Calculated properties

Within PET-OMAD-S (machine-learned potential), CaB2C2 in I4/mcm is found to have an average volume per atom of 10.3 Å3/atom. Within DFT (LDA), a sheet of TaSeTe in P3m1 (4 layers) (remark: doubtful) is found to have a work function of 5.01 eV. Within DFT-HSE06, Ga substituting for Cu in Cu3Sn in P63/mmc (1 in 18) is found to have an electronic DOS in a window of about ±0.4 eV centered on the Fermi energy of 0.199 states/eV per atom. MgSc7Rh2Ag6 in I4mm was studied in OFR2 (remark: doubtful: it includes the strain energy of another functional's geometry), where its ΔE_mix vs. P4/mmm Sc4RhAg3 and P4/mmm Mg4RhAg3 equals 5.198 meV per atom. Mg2Cd2S3Te in R3m was studied in MACE-MPA-0 (machine-learned potential), where its single-crystal elastic constant C44 equals 12.35 GPa, its VRH Poisson's ratio equals 0.352, its polycrystalline longitudinal elastic wave velocity v_l equals 4.187 km/s, its v_t (polycrystal) equals 2.000 km/s and its Debye temperature from elastic constants equals 221.8 K. A (11-20) slab of Ti2GaC MAX phase in P6_3/mmc (7.6 Å thick) was studied in DFT-PBEsol, where its γ_surf equals 2.64 J m⁻². Mg3Ru2PtSn3 in P-62m was studied in SevenNet-0 (machine-learned potential), where its G_Hill equals 32.84 GPa, its modulus of elasticity (Hill average) equals 88.82 GPa, its single-crystal elastic constant C11 equals 166.3 GPa, its single-crystal elastic constant C12 equals 80.92 GPa, its single-crystal elastic constant C13 equals 80.70 GPa and its single-crystal elastic constant C33 equals 108.1 GPa. Within r2SCAN+SOC, ErRu2Si2 in I4/mmm is found to have an electronic DOS in a window of about ±0.2 eV centered on the Fermi energy of 0.906 states/eV per atom, a largest local magnetic moment (spin contribution) of 2.768 μB and a maximum magnitude of the site-projected orbital moment of 1.055 μB. In the lab, it shows an ordered moment of 6.6 μB (for Er). Within DFT-PBEsol, Y3GaO in Cmcm is found to have a formation energy from the elements of -1.52 eV per atom. Within DFT-PBEsol, a (100) slab of HfTa2N in P4/nmm (8.1 Å thick) is found to have a calculated E_g of 0.00 eV. Within MS-B86bl, neutral Vac(Na) in NaMnO4 in P2_1/c (24 atoms per supercell, pure elements as reference) (remark: doubtful: it includes the strain energy of another functional's geometry) is found to have an E_form of 5.24 eV. N substituting for B (site 2 of 2) in β-MoB2 in R-3m (1 in 16) was studied in DFT-r2SCAN, where its electronic DOS in a window of about ±0.4 eV centered on the Fermi energy equals 0.336 states/eV per atom. Within DFT-r2SCAN, neutral Pd(Ag) in Zr4PdAg in P4/mmm (24 atoms per supercell, pure elements as reference) is found to have an E_form of -1.04 eV. Within DFT-r2SCAN, Y4Co4InGa in C2 is found to have a formation energy from the elements of -0.29 eV per atom. TiNbNi in Ima2 was studied in DFT-r2SCAN, where its average volume per atom equals 15.0 Å3/atom. A (110) slab of SiS2 in Pna2_1 (13.9 Å thick) was studied in DFT-r2SCAN, where its γ_surf equals 0.63 J m⁻². Cr(Co) in double perovskite Pb2CoTeO6 in C2/m (1-in-4 replacement) was studied in DFT-PBEsol, where its substitution energy E_sub equals -2.26 eV. Within HSE06+D3(BJ), a free-standing 2D crystal of TaSnS4 in C2/m (2L) is found to have a calculated E_g of 0.00 eV. A (100) slab of TaMoO4 in I4_1md (6.9 Å thick) was studied in DFT-PBEsol, where its calculated E_g equals 0.00 eV. Within DFT-r2SCAN, Na(In) in InN in F-43m (1-in-16 replacement) is found to have an a-axis lattice constant of 5.015 Å, a doped-site bond distance d_avg, averaged over the 4 nearest neighbours of 2.356 Å and a relative change in volume per atom of 0.938 %. A (11-20) slab of BiSF in P6_3mc (6.0 Å thick) was studied in N12, where its E_vac − E_VBM equals 5.53 eV. Within rev-vdW-DF2, a (10-10) slab of β-Nb2C (6.2 Å thick) is found to have a calculated E_g of 0.00 eV. When bulk NbC0.5 (alloy, orthorhombic) is measured, the band gap is 0 eV (a metal, no gap). Within optB86b-vdW, neutral H(i) in SrNiTeO6 in P312 (calculated in a cell of 27 atoms) is found to have a total magnetization of the cell of 1 μB and a largest local magnetic moment (spin contribution) of 0.689 μB. Within PBEsol+DMFT, neutral Si(Co) in Co4NiSi5 in P4/m (calculated in a cell of 30 atoms) is found to have a long-time d-shell moment in the paramagnet (maximum over sites) of 0.132 μB and a maximum short-time (τ = 0) d-shell moment of 1.308 μB.